## Hf6BC5 in C2/m, no. 12
r2SCAN results
ωln: 36.7 meV
r2SCAN-calculated λ × mean-squared phonon energy: 577 meV²

## MgNa6Cl8 in Fm-3m, no. 225
a learned potential, Reuss's bound at 300 K, on a structure that the potential relaxed and DFT didn't results
KR (300 K, MLIP): 21.7 GPa

## Pt3PdS4 in P42/m, no. 84, temperature: 300
r2SCAN results
LTC in the direction of easiest heat flow at 300 K from the phonon Boltzmann equation at the r2SCAN level: 28.31 W/(m·K)
direction-averaged phonon thermal conductivity of the isotopically pure crystal at 300 K from the Boltzmann transport equation with r2SCAN: 29.30 W/(m·K)
proportion of heat-carrying phonon scattering due to four-phonon interactions in an r2SCAN BTE calculation at 300 K: 14.4 %
thermal-conductivity-weighted median phonon mean free path at 300 K from r2SCAN BTE calculations: 170.6 nm
κL along a at 300 K (BTE, r2SCAN): 28.31 W/(m·K)
b-axis lattice thermal conductivity at 300 K from the Boltzmann transport equation with r2SCAN: 28.31 W/(m·K)

## ZnCdCl4(101) surface in P-42m, no. 111
r²SCAN+rVV10 results
surface energy γ: 0.2 J m-2

## MgCo2As2O8 in C2/m, no. 12
r²SCAN+U results
largest atom-resolved magnetic moment: 2.63 Bohr magnetons
spontaneous magnetization: 0.00 T
energy of the lowest non-ferromagnetic order relative to the ferromagnetic state: -9 meV per magnetic atom

## half-Heusler CoTiSb in F-43m, no. 216
AMSET without the carriers' screening of phonons (r²SCAN's bands fitted to HSE06's, with spin-orbit coupling) results
μp at 900 K from AMSET: 10 cm² V⁻¹ s⁻¹
maximum p-type power factor at 900 K from AMSET: 64.3 μW/(cm K²)
AMSET thermopower at 900 K for 10¹⁹ cm⁻³ hole doping: 605 μV K⁻¹
p-type zT_max at 900 K for an assumed κ_lat: 2.13
AMSET hole mobility along the second-best axis at 900 K: 10 cm² V⁻¹ s⁻¹
polar optical phonon scattering rate of holes in the pure crystal at 900 K: 121.8 per ps

## Y3O4F in C2/c, no. 15
r2SCAN results
heat of formation: -3.8 eV atom⁻¹

## Ba8Hf3Zr5O24 in Pm-3m
r2SCAN results
remark: without LO-TO splitting
highest Γ-point phonon frequency: 806 cm^-1

## Tb6IrSe5 in C2/m, (131) surface
r2SCAN results
vacuum work function: 3.0 eV

## SnGaInCdP4 in I-4, no. 82
HSE06+D3 results
calculated direct gap Eg^dir: 1.76 eV
calculated electronic band gap Eg with SOC included: 1.73 eV
mass density: 4.82 g/cc
energy above the lowest-energy combination of other phases: 11 meV per atom

## Zn3Hg2Se5 in C2, no. 5
r²SCAN+rVV10 results
atomic volume: 25 A^3/atom

## Ti4Gd3SbO14 in P21, no. 4
r²SCAN+U results
atomic volume: 12 A^3/atom

## HfOs2Si in Fm-3m, no. 225, temperature: 900, bands: hse06, carriers: holes, doping: 19
AMSET without the carriers' screening of phonons (r²SCAN's bands fitted to HSE06's, with spin-orbit coupling) results
μp at 900 K from AMSET: 91 cm² V⁻¹ s⁻¹
AMSET hole mobility along the second-best axis at 900 K: 91 cm² V⁻¹ s⁻¹
relative contribution of polar optical phonons to hole scattering in the pure crystal at 900 K: 90 %
polar optical phonon scattering rate of holes in the pure crystal at 900 K: 71.2 per ps
μh (p = 10¹⁹ cm⁻³, 900 K, AMSET): 86 cm² V⁻¹ s⁻¹
AMSET-predicted p-type electrical conductivity at a carrier density of 10¹⁹ cm⁻³ and T = 900 K: 138 S/cm

## In2ZnGeN4 in I-42m, no. 121
r2SCAN results
atomic volume: 13 A^3/atom

## Al3Be4Ag2NaO10 in R-3m, no. 166
r2SCAN results
atomic volume: 9 A^3/atom

## AlBe2AgO4 in R-3m, no. 166, temperature: 300
Boltzmann equation in the hybrid HSE06 results
direction-averaged lattice thermal conductivity κ_lat at 300 K from the HSE06 phonon BTE: 62.73 W/(m·K)
lowest directional lattice thermal conductivity at 300 K from the Boltzmann transport equation with HSE06: 25.93 W/(m·K)
ratio of κL along the most conductive direction to that along the least conductive at 300 K (Boltzmann transport, HSE06): 3.13
mean relative phonon linewidth at 300 K (BTE, HSE06): 0.50 %
relative coherence contribution to the lattice thermal conductivity at 300 K (BTE, HSE06): 0.48 %